{"compound": "tetragonal perovskite HfSrO₃", "observed": "HfSrO3 (monoclinic): formation enthalpy = -1783.6 kJ/mol, or -3.6972 eV/atom (298 K)", "method": "WC", "remark": "doubtful: it includes the strain energy of another functional's geometry", "formation enthalpy [eV/atom]": -3.47}
{"compound": "PbGeSi", "space_group": "#8", "method": "LDA", "formation enthalpy [eV/atom]": 0.28}